First-principles data

Task: estimate the HSE06 hybrid DFT result for BiGaO4 (Cmmm).
Answer: magnetic moment 0.00 μB per atom

Task: estimate the r2SCAN meta-GGA result for the (010) La11Y12SbO24(O2)12 surface (Cm).
Answer: surface energy σ 1.13 J/m2

Q: What does r2SCAN meta-GGA give for the (111) B33 ZrNi surface (Cmcm) (no spin)?
A: The work function is 3.85 eV.

Task: estimate the r2SCAN+rVV10 result for ZrNbGa (I4/mmm).
Answer: mass per unit volume 7.51 g/cc, energy above the convex hull of competing phases 0 meV/atom, cohesive energy of the solid 5.78 eV per atom and D(EF) 0.85 per eV per atom

Q: What does HSE06 without dispersion (on r2SCAN+rVV10's structures) give for GaTeBr (Pnnm) (scheme: MBD-FI, parts: layers)?
A: The HSE06 exfoliation energy without dispersion correction is -1.7 meV Å⁻².

Q: What does r2SCAN meta-GGA give for ZrRu2 (P63/mmc)?
A: The B0 is 233 GPa.

Q: What does the study of adsorption in HSE06 (starting from r2SCAN's structures) give for the (011) alpha-diniobium carbide surface (Pnma)?
A: The adsorption energy E_ads of H at the HSE06 level is -1.334 eV.

Task: estimate the r2SCAN meta-GGA result for VCuAl2 (P4/mmm).
Answer: root mean square Fermi velocity 4.25 10⁵ m/s, plasma energy along the a direction 3.00 eV, unscreened plasma frequency along b 3.00 eV and unscreened plasma frequency along c 4.11 eV

Q: What does r2SCAN meta-GGA give for TiV2Mo3B4 (Amm2)?
A: The atomic volume is 10.8 Å³ per atom.

Task: estimate the HSE06 hybrid DFT result for K2TiSi3O9 (P63/m).
Answer: computed minimum vertical gap between the valence and conduction bands 5.18 eV

Q: What does HSE06 hybrid DFT give for CsIn2Br3 (Pmc21)?
A: The computed minimum vertical gap between the valence and conduction bands is 2.28 eV.

Q: What does r2SCAN meta-GGA give for the (101) Ti2Ta2Ni2C surface (I-4m2) (remark: on the Ta side of (101), with the saddle 0.85 eV below the gas)?
A: The r2SCAN activation energy for NH3 dissociation from the gas phase is 0.00 eV.

Task: estimate the r2SCAN meta-GGA result for the (013) surface of Lu2MnCo2 (Immm).
Answer: surface energy σ 1.54 J/m2

Q: What does r2SCAN+rVV10 give for the (010) Zn2Sn2As3P surface (C2)?
A: The surface energy σ is 0.95 J/m2.

Task: estimate the HSE06 hybrid DFT result for alpha-BaZr(PO4)2 (C2/m).
Answer: computed minimum vertical gap between the valence and conduction bands 6.22 eV

Q: What does r2SCAN, against HSE06's band edges give for an O dopant on a F site (O_F) in Ca2LaAgF8 (I4/mmm)?
A: The defect emission peak energy is 1.93 eV and the classical capture barrier is 0.58 eV.